DFT results

We ran r2SCAN on BaSrTi2N4 (space group P4mm) and found that its theoretical density is 5.12 g/cc, its energy relative to the most stable decomposition products is 14 meV atom⁻¹ and its cohesion energy is 5.60 eV atom⁻¹.
When Li<sub>6</sub>NCl<sub>3</sub> (space group No. 148) is calculated with r2SCAN+D4, the magnetic moment is 0.00 Bohr magnetons per atom.
When Ti2Ga3 (space group P4/m) is calculated with r2SCAN+rVV10, from the Fermi surface, the average Drude plasma frequency is 3.61 eV.
We ran r2SCAN on Tl4SiO4 (space group I41/a) and found that its CBM effective mass is 0.57 mₑ.
When zinc-blende mercuric telluride is calculated with r2SCAN, the theoretical density is 7.68 g/cc, the cohesion energy is 1.57 eV atom⁻¹ and the D(E<sub>F</sub>) is 0.005 per eV per atom. In experiments on it, the density is 8.1 g/cm³ (zincblende, 300 K) and the cohesive energy is 1.6 eV per atom (298 K).
We ran r2SCAN+rVV10 on Sr19Sn5Te24 (space group Pm) and found that its theoretical density is 5.07 g/cc, its energy relative to the most stable decomposition products is 19 meV atom⁻¹ and its cohesion energy is 4.04 eV atom⁻¹.
When Ba6SnN2Te (space group P-6m2) is calculated with HSE06, the calculated smallest direct band-gap energy E<sub>g</sub>,dir is 0.85 eV.
When cubic rubidium lithium titanium selenide RbLi3TiSe4 (space group P-43m, no. 215) is calculated with r2SCAN+rVV10, the calculated energy band gap is 2.63 eV.
When RbNa<sub>4</sub>PbSb (space group No. 160) is calculated with r2SCAN, the theoretical density is 3.69 g/cc, the energy relative to the most stable decomposition products is 137 meV atom⁻¹, the cohesion energy is 1.80 eV atom⁻¹ and the D(E<sub>F</sub>) is 0.36 per eV per atom.
We ran PBEsol on Ca<sub>2</sub>HgAl<sub>2</sub> (space group No. 139) and found that its theoretical density is 4.29 g/cc and its D(E<sub>F</sub>) is 0.67 per eV per atom.
When Ca7Tl3N2 (space group Cmmm) is calculated with r2SCAN, the E<sub>form</sub> is -0.76 eV atom⁻¹.
When TlSeH (space group No. 11) is calculated with G0W0 with spin-orbit coupling, the calculated energy band gap is 1.85 eV.